Calculations on a neutral N vacancy (site 3 of 4) in Ga3Al3N4P2 (P3m1) (36-atom cell) with LDA yield a N(E) within ~0.4 eV of E_F of 0.124 states/eV per atom. With r²SCAN, we obtain for a Mg-on-Mo substitution (MgMo) in TaMoN (P4/nmm, no. 129) (1 in 8) a N(E) within ~0.4 eV of E_F of 0.318 states/eV per atom. With PBEsol, we obtain for HfCu2Ni (Pmn21) a N(E) within ~0.4 eV of E_F of 0.518 states/eV per atom and a ΔH_mix relative to HfNi3 (Pmmn) and HfCu3 (Pmmn) of 0.855 meV/atom. Calculations on a neutral Hf vacancy in ScHfN (P3m1) (27-atom cell) with r2SCAN-L yield a N(E) within ~0.4 eV of E_F of 0.708 states/eV per atom. Calculations on Cu3Au-type PdCu3 with r2SCAN+SOC yield a N(E) within ~0.4 eV of E_F of 0.355 states/eV per atom. With r2SCAN+D3(BJ), we obtain for a Se-on-N substitution (SeN) in Hf2Zr2CN (Cmmm, no. 65) (1 in 4) a N(E) within ~0.4 eV of E_F of 0.461 states/eV per atom. With BEEF-vdW, we obtain for a neutral Ge vacancy in SrNiSn2Ge (I4mm) (25-atom cell) a N(E) within ~0.4 eV of E_F of 0.394 states/eV per atom. With r²SCAN, we obtain for a Lu-on-Sc substitution (LuSc) (6-fold site) in Sc5InAl2 (I4/mcm, no. 140) (1 in 20) a N(E) within ~0.4 eV of E_F of 0.925 states/eV per atom. With SCAN+rVV10, we obtain for D022 niobium trialuminide a N(E) within ~0.4 eV of E_F of 0.162 states/eV per atom. With HISS, we obtain for Hf2Ta5C7 (R-3m) a N(E) within ~0.4 eV of E_F of 0.208 states/eV per atom. Calculations on a neutral Ga vacancy in VMnGa (I4mm) (27-atom cell) with HISS yield a N(E) within ~0.4 eV of E_F of 0.426 states/eV per atom. In the lab, MnCo2Si (Fm-3m) shows an ordered moment of 3.57 μB (Heusler, for Mn). With HSE06, we obtain for Heusler MnCo2Si (Fm-3m, no. 225) a N(E) within ~0.4 eV of E_F of 0.275 states/eV per atom, a degree of spin polarisation around E_F of 26.95 % and a largest local magnetic moment (spin contribution) of 3.475 μ_B. Calculations on a neutral missing Sc atom (VSc) (14-fold site) in Sc3P (Pnma, no. 62) (32-atom cell) with PBEsol yield a N(E) within ~0.4 eV of E_F of 1.162 states/eV per atom. With N12, we obtain for a neutral missing Ni atom (Va_Ni) (site 5 of 5) in VNi14Ga (P4/mmm, no. 123) (32-atom cell) a N(E) within ~0.4 eV of E_F of 1.489 states/eV per atom, a degree of spin polarisation around E_F of -26.42 %, a M_tot per cell of 7.15 μ_B and a largest local magnetic moment (spin contribution) of 0.543 μ_B. With optB88-vdW, we obtain for a neutral Sb vacancy (5-fold site) in Sr2YRh4Sb3 (P-4m2) (30-atom cell) a N(E) within ~0.4 eV of E_F of 0.647 states/eV per atom. With HSE12, we obtain for Ca4MgAu (F-43m, no. 216) a N(E) within ~0.4 eV of E_F of 0.651 states/eV per atom.